Computed values

Crystal; Symmetry; Case; Theory; Remark; E_surf [J/m^2]; observed
CaGeO3 perovskite; Pnma; (100) surface, 10.6 Å film; DFT-r2SCAN; -; 1.3; -
Na2PdSe2; Cmc21; (100) surface, 5.5 Å film; DFT-PBEsol; -; 0.9; -
HfNb5C4 (hafnium niobium carbide); C2/m; (100) face, 19.9 Å film; mBEEF; doubtful: it includes the strain energy of another functional's geometry; 2.1; -
face-centered cubic Zr (110); -; 14.2 Å film; r2SCAN+rVV10; doubtful: it includes the strain energy of another functional's geometry; 1.9; Zr (α (hcp), P63/mmc): mean surface energy 1.9 J/m²